| compound | space group | case | theory | remark | result | expt. |
|---|---|---|---|---|---|---|
| Hf2ZrCo4Ge2Si2 | Immm | - | r2SCAN | - | crystal density 9.473 g/cm³; mean nearest-neighbour (NN) spacing 2.440 Å; a-axis length 3.747 Å; unit cell dimension b 6.495 Å; lattice parameter c 12.75 Å; mean bond length between the Co site and its 10 nearest neighbours 2.562 Å | - |
| delta′-NbN | P63/mmc | at 1.5 GPa, started as NiAs type | r2SCAN | - | crystal density 8.230 g/cm³; mean nearest-neighbour (NN) spacing 2.231 Å; minimum nearest-neighbour distance for Nb 2.231 Å | NbN (cubic, Fm-3m) at ambient pressure: density = 8.47 g/cm³ (298 K) |
| In7Pb5 | Pmm2 | - | r2SCAN | - | crystal density 8.904 g/cm³; mean nearest-neighbour (NN) spacing 3.337 Å; a-axis length 3.341 Å; unit cell dimension b 10.48 Å; lattice parameter c 9.803 Å; mean bond length between the Pb site and its 12 nearest neighbours 3.466 Å | - |
| Ta2Rh3 | I4/mmm | - | PBEsol | - | crystal density 14.46 g/cm³; mean nearest-neighbour (NN) spacing 2.643 Å; a-axis length 3.282 Å; lattice parameter c 14.30 Å; mean bond length between the Ta site and its 14 nearest neighbours 2.910 Å | - |
| Ni9AuSi2 | P4/mmm | - | r2SCAN | - | crystal density 9.782 g/cm³; mean nearest-neighbour (NN) spacing 2.430 Å; a-axis length 3.542 Å; lattice parameter c 10.57 Å; mean bond length between the Si site and its 12 nearest neighbours 2.461 Å | - |
| ZrScZn4 | P63mc | - | r2SCAN | - | crystal density 6.683 g/cm³; mean nearest-neighbour (NN) spacing 2.702 Å; a-axis length 5.224 Å; lattice parameter c 8.361 Å; mean bond length between the Zr site and its 16 nearest neighbours 3.072 Å | - |
| LaPdPtGe2 | C2 | - | r2SCAN | - | crystal density 9.874 g/cm³; mean nearest-neighbour (NN) spacing 2.643 Å; a-axis length 6.103 Å; unit cell dimension b 19.41 Å; lattice parameter c 5.795 Å; lattice parameter β (conventional cell) 120.6 degrees | - |
| TiPd7 | P-6m2 | - | r2SCAN | - | crystal density 11.05 g/cm³; mean nearest-neighbour (NN) spacing 2.742 Å; a-axis length 5.545 Å; lattice parameter c 4.472 Å; mean bond length between the Pd site and its 12 nearest neighbours 2.762 Å | - |
| RhIn | C2/m | - | r2SCAN | doubtful: two programs disagree under PBEsol | crystal density 10.62 g/cm³ | - |
| CoAgBi6 | R-3 | - | PBEsol | - | crystal density 11.01 g/cm³; mean nearest-neighbour (NN) spacing 2.627 Å; a-axis length 6.663 Å; lattice parameter c 16.72 Å; mean distance between the Bi site and its first-shell neighbors 2.587 Å | - |
| zinc(II) oxide | Pm-3m | - | r2SCAN | - | crystal density 7.296 g/cm³; mean nearest-neighbour (NN) spacing 2.291 Å; a-axis length 2.646 Å; mean bond length between the Zn site and its 8 nearest neighbours 2.291 Å | ZnO (zincite, P63mc): density = 5.68 g/cm³ (specific gravity) |
| RbTlSc2Te4 | P-6m2 | - | HSE06 | - | crystal density 5.601 g/cm³; mean nearest-neighbour (NN) spacing 3.102 Å; a-axis length 4.280 Å; lattice parameter c 16.64 Å; mean bond length between the Te site and its 3 nearest neighbours 2.955 Å | - |
| Cs2FeF5 | P4/mmm | - | HSE06 | - | crystal density 3.861 g/cm³; mean nearest-neighbour (NN) spacing 2.233 Å; a-axis length 6.662 Å; lattice parameter c 4.037 Å; mean bond length between the Cs site and its 10 nearest neighbours 3.173 Å | - |
| Co2PdPtMn8 | C2/m | - | PBEsol | doubtful | crystal density 10.24 g/cm³; mean nearest-neighbour (NN) spacing 2.524 Å; a-axis length 7.159 Å; unit cell dimension b 7.130 Å; lattice parameter c 5.742 Å; lattice parameter β (conventional cell) 108.2 degrees | - |
| NbSnPtS6 | P3m1 | - | r²SCAN+rVV10 | - | crystal density 5.379 g/cm³; mean nearest-neighbour (NN) spacing 2.477 Å; a-axis length 3.532 Å; lattice parameter c 17.12 Å; mean bond length between the Nb site and its 6 nearest neighbours 2.508 Å | - |
| Ir3Ni2GeSi4 | Amm2 | - | r2SCAN | - | crystal density 10.38 g/cm³; mean nearest-neighbour (NN) spacing 2.408 Å; a-axis length 2.783 Å; unit cell dimension b 3.646 Å; lattice parameter c 27.70 Å; mean bond length between the Ir site and its 14 nearest neighbours 2.959 Å | - |